Formula  Space group  System  Theory  Remark  Substitution energy [eV]
Li5AuO4  C2/m  S substituting for O, 1 in 16  optB88-vdW  doubtful: it includes the strain energy of another functional's geometry  2.52